Formula & Symmetry & Theory & ΔH$_{f}$ [eV/atom] \\
\hline
Cu$_{2}$Ga$_{2}$Te$_{3}$S & Fmm2, no. 42 & r2SCAN+rVV10 & -0.38 \\
Ir$_{5}$PtBe$_{3}$ & I4mm, no. 107 & r²SCAN & -0.43 \\
trirutile LiNbWO$_{6}$ & - & r2SCAN+D4 & -2.62 \\
Na$_{3}$Sn & Pm$\bar{3}$m, no. 221 & r²SCAN & -0.10 \\